First-principles data

Formula	Functional	Activation energy from the adsorbed reactant [eV]
the reaction SiHCl* → SiH* + Cl* on Ni/Si-terminated NiSi(111)	RPBE//rev-vdW-DF2	0.48